According to r²SCAN, Cd$_3$In$_2$O$_8$Si (Cm) (remark: doubtful: it includes the strain energy of another functional's geometry) has a formation energy of -1.57 eV per atom.
At the GGA-PBEsol level, Ni$_2$PdRuSi$_4$ (Pm) shows a formation energy of -0.63 eV per atom.